Calculated properties

t-zirconium(IV) oxide was studied in HSE06@PBE, where its calculated band gap E_g equals 6.11 eV. When it is measured, the band gap is 5.8 eV (tetragonal). Within HSE06 hybrid DFT, Y₂ZnSe₄ (P3m1, no. 156) (at 1.5 GPa) is found to have a calculated band gap E_g of 1.17 eV. SnGeS₄ (P3̄m1, no. 164) was studied in HSE06 hybrid DFT, where its calculated band gap E_g equals 1.47 eV. Within HSE06@PBE, GeSiN₂O (Cc, no. 9) (-2% uniaxial strain parallel to [010]) is found to have a calculated band gap E_g of 5.38 eV.